Simulation summary

Σ3 (112)[1-10] symmetric tilt grain boundary in CsCl-type NiAl with interstitial H, most stable interstitial site, one solute atom per 0.80 nm² / DFT (r2SCAN) (remark: not checked against measurements) / ΔE for moving the solute from an interstitial site in bulk NiAl to the segregation site (negative = downhill) -0.36 eV